{"formula": "CaSn2S3", "sg": "P-3m1", "xc": "PET-MAD-S 1.6 (machine-learned potential)", "atomic volume [Å3/atom]": 24.5}
{"formula": "Zr2S3Te", "sg": "Pm", "xc": "r2SCAN+D3(BJ)", "E_f [eV atom⁻¹]": -1.66}
{"formula": "AgAlSO5", "sg": "C2/c", "xc": "PBEsol", "polycrystalline shear wave velocity [km/s]": 2.740, "θD^el [K]": 410.6}
{"formula": "MgYAuGa", "sg": "F-43m", "xc": "PET-MAD-S 1.6 (machine-learned potential)", "E_f [eV atom⁻¹]": -0.66}
{"formula": "Ag2AlInSeS3", "sg": "P1", "xc": "mTASK", "me* [m_e]": 0.26}
{"formula": "AlBiO3", "sg": "C2/m", "case": "-1% biaxial strain in the (001) plane", "xc": "evGW0@r2SCAN", "computed direct band gap [eV]": 4.623}
{"formula": "NaMg4Sb3", "sg": "R-3m", "xc": "PET-MAD-S 1.6+D3(BJ) (machine-learned potential)", "isotropic shear modulus μ (Hill approximation) [GPa]": 23.28, "modulus of elasticity (Hill average) [GPa]": 56.33, "second-order elastic constant C11 [GPa]": 73.46, "second-order elastic constant C12 [GPa]": 26.84, "second-order elastic constant C13 [GPa]": 11.34, "second-order elastic constant C33 [GPa]": 53.16}
{"formula": "Ti2CuGe", "sg": "P4/mmm", "case": "on the lattice of Ti2CuSn", "xc": "r2SCAN", "avg. NN distance rNN [Å]": 2.808, "average of the 12 shortest interatomic distances from the Ge site [Å]": 2.854}
{"formula": "AgAuSe2", "sg": "C2/m", "xc": "r2SCAN", "E_f [eV atom⁻¹]": -0.14}
{"formula": "Zr4CN3", "sg": "Pmmm", "xc": "HISS", "lowest optical phonon frequency at Γ (imaginary shown as negative) [cm-1]": 150.3}
{"formula": "BaAg4Sb2", "sg": "R-3m", "xc": "OFR2", "atomic volume [Å3/atom]": 23.9}
{"formula": "beta-HfMo2O8", "case": "+2% biaxial strain in the (001) plane", "xc": "PBEsol", "ε(0)": 13.8}